First-principles data

With transition-state theory on RPBE//r2SCAN+rVV10, we obtain for the reaction Si2H6(g) → SiH3* + SiH3* (dissociative adsorption; SiH3 goes to the Sb atom and SiH3 to the Ga atom) at two bonded surface atoms (bare Ga and bare Sb) on clean GaSb(110) (1.58 nm² cell) (remark: r2SCAN+rVV10 missed its lab check on barriers) a decadic logarithm of the rate per available site in 1/s, from the gas phase over the barrier, at 1 Torr and 400 °C of -10.6, a decadic logarithm of the rate per available site in 1/s, from the gas phase over the barrier, at 1 Torr and 550 °C of -8.2 and a decadic logarithm of the rate per available site in 1/s, from the gas phase over the barrier, at 1 Torr and 700 °C of -6.6.
Calculations on an F atom (bonded to 2 Zr of the surface) of the adsorbed product of the step WF5* → WF4* + F* (earlier: WF6 dissociates at its bond to F) on clean m-ZrO2(-111) (at a coverage of 0.75/nm²) with r2SCAN on r2SCAN+rVV10 geometries (remark: the product may have lower forms) yield a ground-state partial charge on F from Bader analysis of -0.76 e, a Q_Bader of F (final state, incl. core-hole charge) of -0.02 e and a ΔN_Bader of the adsorbate (core-hole state minus ground state, overestimates charge transfer) of 0.19.
With HSE06 ΔSCF on r2SCAN geometries, we obtain for an O atom (neighbours In at 2.13 Å (which has 6 O), In at 2.19 Å (6 O), In at 2.25 Å (6 O), In at 2.28 Å (6 O)) in amorphous In2O3 (defect-free, quenched sample 7) (remark: not checked against measurements; a learned potential made the glass) an O 1s chemical shift in binding energy, referenced to the average of all O sites in the defect-free film of -0.32 eV.
Calculations on B on C's site next to B on Si's site in 3C-SiC [F-43m] (3C polytype, charge -1, C3v symmetry) with DFT-r2SCAN yield an average interatomic distance between the defect's B nearest to C and its 3 neighbouring C atoms of 1.701 Å, an average interatomic distance between the defect's B nearest to Si and its 3 neighbouring Si atoms of 1.930 Å and a net integrated spin magnetization of 1 Bohr magnetons.
Calculations on interstitial fluorine (F_{i}) in RuO2 [P42/mnm] (energetically most favorable site, F supplied by HF precursor, H2 given off) with PBEsol on rescaled r2SCAN geometries (remark: not checked against measurements; run without spin, though r2SCAN would give the crystal moments) yield a solution energy E_sol excluding zero-point energy of 4.53 eV and a solution energy E_sol with r²SCAN ZPE of 4.49 eV.
Calculations on the conversion of adsorbed H2O2 to adsorbed OOH plus adsorbed hydrogen on Ir(111) covered beforehand by 1.9 hfac per nm² (1.61 nm² cell, hfac: hexafluoroacetylacetonate) with optB88-vdW//rev-vdW-DF2 (remark: the same calculation in rev-vdW-DF2 missed its lab check on clean surfaces' barriers; an adsorbed state may be short-lived; the barrier may be far too high, as the path may not begin at the reactant's lowest pose; only an estimate, as no saddle converged; a reactant or product has no intact minimum; further bonds break past the saddle) yield an activation barrier relative to the adsorbed reactant of 0.71 eV.
With r2SCAN+rVV10 with PBEsol's Born charges and ε∞, we obtain for a perovskite (SrZrO3)_8 cell with 1 H inserted interstitially and Y occupying 1 of the Zr positions (most stable configuration found, fully relaxed, P1 symmetry, pseudocubic a ≤ b ≤ c, clamped single-domain values at 0 K) (remark: this method missed its lab check; the cell is polar, so this may be a frozen ferroelectric's response) a lowest principal static dielectric constant of 28.8, an intermediate principal component of the diagonalized static dielectric tensor of 33.4 and a maximum principal static relative permittivity of 38.5.
With PBEsol on HSE06 geometries, we obtain for the tantalum-zinc pair (Ta_{Sn}–Zn_{Sn}) in rutile SnO2 (charge +1, spin 1, about C1 symmetry, nucleus: Sn with 6 O at 2.02 to 2.19 Å, 4.93 Å from the atom with the most spin) (remark: not a gapped ground state in this method) a spin-up minus spin-down electron count in the atom's Voronoi cell of -0.006 electrons.
With DFT-r2SCAN, we obtain for interstitial silver (Ag_{i}) in ferroelectric LiNbO3 (remark: the guest may have taken a host atom's site; this charge state isn't settled) a nearest-neighbour distance dNN of Ag (neighbour: O), charge +3 of 2.12 Å.
Calculations on La/V co-doped tetragonal Hf0.5Zr0.5O2 (P42/nmc) with 9.38% La and 9.38% V on the cation sites (zero pressure, one Hf13Zr13La3V3O64 SQS) with DFT (LDA) (remark: not checked against measurements; the tetragonal cell is distorted, and is tetragonal only on average) yield a mean electronic dielectric constant of 5.57.
With rev-vdW-DF2, we obtain for the reaction Al(N(CH3)2)2(Cp)* → Al(N(CH3)2)2* + (Cp)* on Al/Cu-terminated η2-CuAl(001) (axes b < c < a) (remark: this method puts whole depositions too far uphill; an adsorbate's ring lies on the surface, and has nearly left its metal) a reaction energy for separately adsorbed reactants and products of -0.32 eV.
Calculations on an N vacancy near the interface of SiO2 on GaN(1-100) (0.5 Å into the GaN from interface 1) with TASK (remark: one site in one model; includes a wider rearrangement of the stack; the carrier is trapped on other atoms nearby; the same calculation in HSE06 missed its lab check) yield a thermodynamic charge-state transition energy (+1/0) from the valence band top of GaN of 2.40 eV and a thermodynamic charge-state transition energy (0/-1) from the valence band top of GaN of 2.09 eV.